Calculated properties

Formula	Method	Remark	Static dielectric constant
melt-quenched amorphous (SnO2)0.677(Ga2O3)0.075(WO3)0.151(HfO2)0.097	r2SCAN	a learned potential made the glass	14.2
amorphous silicon aluminum boron oxynitride (Si<sub>0.75</sub>Al<sub>0.19</sub>B<sub>0.06</sub>O<sub>0.495</sub>N<sub>0.92</sub>)	r2SCAN	a learned potential made the glass	8.17